DFT results

Calculations on the gas-phase dissociative electron attachment e⁻ + ClO3F → ClO2F⁻ (much stretched) + O with ωB97M-V//ωB97X-D3(BJ) (remark: not checked against measurements) yield a 0 K thermochemical threshold energy of -0.18 eV.

With rev-vdW-DF2, we obtain for WO2Cl adsorbed on W(110) a shortest tungsten-tungsten bond from adsorbate to surface of 2.60 Å, a minimum adsorbate–surface O–W distance of 2.03 Å, a r(W–Cl) within the adsorbate of 2.30 Å and a longest W-O bond length in the adsorbate of 2.20 Å.

Calculations on an N dangling bond (backed by two Ga and one Al) near the interface of Si$_3$N$_4$ on the polar faces of Al$_{0.25}$Ga$_{0.75}$N (0.9 Å into the Al0.25Ga0.75N from interface 2, the N face, (000-1), of Al0.25Ga0.75N against Si3N4, total charge 0, reaction: N• + H2 → N-H + H) with HISS (remark: one path at one site in one model; the released atom ends up bonded, not free; an end point may not be fully relaxed; more than one step, with one saddle converged; the path dips below its end; not checked against measurements) yield a reverse energy barrier of 0.91 eV.

Calculations on Rh$_\text{Zr}$ in monoclinic ZrO$_2$ [#14] (total magnetic moment 1 μB for q = -2 and 0 μB for q = -3) with HSE06 (remark: one charge is never the lowest (negative U); such energies were too low in their lab check) yield a vertical transition energy for radiative electron capture, initial charge state -2 of 0.42 eV and a vertical optical ionization energy, electron to the conduction band, initial charge state -3 of 2.21 eV.

With dielectric-dependent r²SCAN hybrid on r²SCAN geometries, we obtain for the Lomer dislocation in BN [#216] (Burgers vector b = 1/2⟨110⟩, ξ = ⟨110⟩, glide on (001), lowest-energy core configuration among those tried, dipole supercell, d$_{core}$–core = 11 Å) (remark: not checked against measurements; the crystal between the cell's cores is strongly sheared) a total dislocation energy per unit length, core plus elastic, averaged over the B and N cores of 3.748 eV/Å.

Calculations on the reaction Al(acac)(CH3)2* → Al(CH3)2* + acac* on Ru(0001) (acac: acetylacetonate) with harmonic transition-state theory on r²SCAN+rVV10//rev-vdW-DF2 (remark: the same calculation in rev-vdW-DF2 missed its lab check on barriers; a pose with a barely broken bond is lower; only an estimate, as no saddle converged; further bonds break past the saddle) yield a log10(k$_1$/s⁻¹), forward step, T = 200 °C of 1.9, a log10(k$_1$/s⁻¹), forward step, T = 300 °C of 4.2 and a log10(k$_1$/s⁻¹), forward step, T = 400 °C of 5.7.

Calculations on RuO4 adsorbed on a full inhibitor layer of 1,2,4-triazole (bound by triazole + NH2* → C2H2N3* + NH3; 3.4 per nm²) on amorphous Si3N4 with 4.3 NH2 and 4.3 NH per nm² (1.16 nm² cell) with optB88-vdW//r²SCAN+rVV10 (remark: not checked against measurements; one patch of a glass that a learned potential made; the slab has a lower form) yield a molecular ΔE$_{ads}$ (negative for binding) of -0.68 eV.

Calculations on near-interface regular In–O bond, a-Al$_2$O$_3$ on a-InGaZnO$_4$ (2.0 Å into the amorphous InGaZnO4 from interface 1, total charge 0, reaction: In-O + H2 → In-H + H-O) with HSE06 + transition-state theory with a kT/h prefactor (remark: one path at one site in one model; the bonds that change differ from those named; an end point may not be fully relaxed; not checked against measurements) yield a lg(k$_f$/s⁻¹), ZPE-corrected, at 125 °C of 4.3, a lg(k$_f$/s⁻¹), ZPE-corrected, at 400 °C of 8.1, a log10 of the ZPE-corrected reverse rate constant in s⁻¹ at 125 °C of -3.8 and a log10 of the ZPE-corrected reverse rate constant in s⁻¹ at 400 °C of 3.2.